Calculated properties

## a-InZnO (In:Zn = 2:1), O atom (neighbours Zn at 1.93 Å (which has 4 O), Zn at 2.01 Å (4 O), In at 2.19 Å (6 O), In at 2.34 Å (6 O); 2.45 Å from the defect) at interstitial H (charge 0; as H on metal; nearest metals Zn at 1.7 Å, Zn at 2.4 Å, In at 2.8 Å, In at 3.1 Å and Zn at 3.2 Å)
LAK on r2SCAN geometries results
remark: a learned potential made the glass; the structure isn't a minimum in HSE06; this form is never the stable one in HSE06
s-projected atomic spin population (PAW sphere): 0.005 electrons
spin-up minus spin-down p occupancy of the atom's PAW sphere: 0.073 electrons

## calcium- and hafnium-codoped wurtzite GaN, with 16.7% and 16.7% of cation sites occupied, respectively, (0001) film, εxx = εyy = +2%, single SQS cell (Ga₃₂Ca₈Hf₈N₄₈)
r2SCAN+rVV10 results
remark: this method missed its lab check
ion-clamped dielectric constant perpendicular to c: 5.89
εzz^∞ (z ∥ c): 5.96

## bare W(100), one impact of a neutral 15 eV He atom, incident along the normal, on a line that passes 0.90 Å from W at the top and 1.31 Å from W 1.5 Å below the top, slab at 0 K
r2SCAN molecular dynamics results
remark: not checked against measurements; one trajectory, not a mean
kinetic energy Ek of He after scattering from the surface: 14.07 eV
kinetic energy of reflected helium normalised to its impact energy (E/E0): 93.8 %
outgoing angle of the reflected helium atom with respect to the surface normal: 41 degrees
angle through which the reflected He projectile is deflected from its original direction: 139 degrees

## gaseous CuCp(PMe3), name: (cyclopentadienyl)(trimethylphosphine)copper
binary-encounter-Bethe (BEB) theory on Hartree-Fock orbitals with an ωB97M-V threshold results
remark: not checked against measurements; Hartree-Fock's electronic state may differ from DFT's
maximum total electron-impact ionization cross section: 24.9 Å²
E(σ_max) for electron-impact ionization: 82 eV